compound	case	functional	length of lattice vector a [Å]	b-axis length [Å]	unit-cell edge length c [Å]	average nearest-neighbor distance at the 6-coordinate dopant site [Å]	relative change in volume per atom [%]
monoclinic AlNbO4	Ni atom occupying an Al lattice site (Ni_{Al}), 1/6 substitution	GGA-PBEsol	12.23	3.768	6.454	1.940	0.291